First-principles data

crystal	symmetry	case	method	remark	calculated band-gap energy [eV]	experiment
TaW6	C2/m	-	r2SCAN	-	0.0	-
HfSSe$_{5}$Sn$_{2}$	P3m1	+1.5% uniaxial strain along [1-100]	HSE06+D3	-	1.3	-
CTe$_{2}$	P4$_{2}$/mnm	at 1.5 GPa	rev-vdW-DF2	-	0.0	-
Au$_{2}$CrPd$_{6}$	C2/m	-	HSE06	not the ground state	0.0	-
CdTe$_{6}$Zn$_{5}$	P3m1	-	HSE12s	-	2.0	-
Na4Si3Ge	Pmm2	+1% biaxial strain in the (010) plane	HSE06	-	0.0	-
Ga$_{2}$Sc	P6/mmm	-	HSE06	-	0.0	-
Cu$_{4}$GeHf$_{3}$Si	P$\bar{6}$	-	r²SCAN-L	-	0.0	-
Se$_{8}$W$_{5}$	C2/m	-	r2SCAN	-	0.0	-
As2S3	Pnma	on the lattice of Sb2S3	HSE06+D3(BJ)	-	1.4	unstrained As2S3 (amorphous, glass): band gap = 2.5 eV
Cu$_{3}$MnZn$_{4}$	P4/mmm	+1.5% biaxial strain in the (100) plane, other dimensions held	MS1	-	0.0	-
F$_{6}$LiTiTl	P312	+1.5% biaxial strain in the (0001) plane	DD-r²SCANH	-	7.4	-
Ga$_{10}$La$_{2}$Ni	I4/mmm	+3% biaxial strain in the (100) plane, other dimensions held	r2SCAN	-	0.0	-
Pt$_{3}$Se$_{7}$TeZr	P3m1	at 1 GPa	MN15-L	-	0.0	-
AuPd$_{3}$	Cmmm	at 4.5 GPa	MS2	-	0.0	-
N$_{3}$NbSr$_{3}$	Cmcm	-	SCAN0	-	2.4	-
As$_{3}$Ga$_{2}$In$_{3}$P$_{2}$	Cm	-	HSE06	-	1.0	-
Pd$_{2}$Tl$_{3}$Y	P6/mmm	-	LDA	-	0.0	-
AgF6KZn2	P4/mmm	-	SG4	-	2.4	-
chalcopyrite As$_{2}$CdGe	I$\bar{4}$2d	-	HSE06	-	0.5	band gap = 0.53 eV (0 K)
MgLa3O	Pm-3m	-	r2SCAN	-	0.0	-
GaNdO$_{3}$	Pnma	-	PBE0	-	6.2	band gap = 3.8 eV (single crystal)
Au6NiBi	P4/mmm	on the lattice of Pd6NiBi	HSE06	-	0.0	-
SZr$_{2}$	P6$_{3}$/mmc	-	r2SCAN	-	0.0	-